{"formula": "ZnAuRbS2", "sg": "C2/m", "case": "substitutional As impurity at the S site, 1/12 substitution", "xc": "r2SCAN", "computed maximum bandgap in the neighbourhood of the Fermi energy [eV]": 1.991, "computed HOMO-LUMO energy gap ΔE_HL [eV]": 0.000}
{"formula": "Na2BSO4F3", "sg": "P-1", "case": "substitutional Pb impurity at the Na site (next to 3 F and 3 O), 1/8 substitution", "xc": "optPBE-vdW", "total magnetic moment per cell [Bohr magnetons]": 1, "highest spin magnetic moment among all atomic sites [Bohr magnetons]": 0.335}
{"formula": "NiPt4Co3", "sg": "I4/mmm", "case": "(100) face, 5.7 Å thick layer", "xc": "r2SCAN", "mean nearest-neighbor separation [Å]": 2.611, "height difference between the highest and lowest nuclei in the film [Å]": 3.796, "closest atom–atom distance [Å]": 2.583}
{"formula": "AmSb", "sg": "R-3m", "case": "Cd substituting for Sb, 1 in 14", "xc": "LDA", "remark": "doubtful", "DOS within ~0.4 eV of E_F [states/eV per atom]": 2.537}
{"formula": "aluminum niobate (AlNbO4)", "sg": "P2/c", "case": "neutral vacancy on the Al sublattice, 48-atom host supercell", "xc": "HSE06", "computed maximum bandgap in the neighbourhood of the Fermi energy [eV]": 3.112, "computed HOMO-LUMO energy gap ΔE_HL [eV]": 0.220, "total magnetic moment per cell [Bohr magnetons]": 3, "highest spin magnetic moment among all atomic sites [Bohr magnetons]": 0.710}
{"formula": "CrTi5N6", "sg": "C2/m", "case": "(010) face, 8.9 Å thick layer", "xc": "HSE06", "remark": "not the ground state; doubtful: it includes the strain energy of another functional's geometry", "surface energy γ [J/m2]": 2.82}
{"formula": "Be3CdZn2Te6", "sg": "P3m1", "case": "Br substituting for Te (site 2 of 6), 1 in 24", "xc": "HSE06", "remark": "doubtful: it includes the strain energy of another functional's geometry", "substitution energy [eV]": 1.38}
{"formula": "ε-InSe", "sg": "P-6m2", "case": "Ni substituting for In (site 2 of 2), 1 in 16", "xc": "r2SCAN+rVV10", "computed HOMO-LUMO energy gap ΔE_HL [eV]": 0.000}
{"formula": "AlIn5P6", "sg": "Pmm2", "case": "substitutional Mg impurity at the In site (site 2 of 3), 1/10 substitution", "xc": "r2SCAN", "cell length a [Å]": 4.098, "lattice parameter b [Å]": 12.40, "c-axis lattice parameter [Å]": 5.811, "⟨d_NN⟩ (dopant site, 4-fold coordination) [Å]": 2.519, "change in average atomic volume [%]": -0.497}
{"formula": "yttrium fluoroselenide (YSeF)", "sg": "P63/mmc", "case": "(11-20) face, 5.9 Å thick layer", "xc": "HSE06", "ionisation energy [eV]": 6.46}
{"formula": "PtRh2Mg5", "sg": "Pbam", "xc": "r2SCAN", "DOS within ~0.4 eV of E_F [states/eV per atom]": 0.378}
{"formula": "Mg5Rh6Cu", "sg": "Immm", "case": "(001) surface, 13.0 Å film", "xc": "HSE06", "DOS within ~0.2 eV of E_F [states/eV per atom]": 0.583}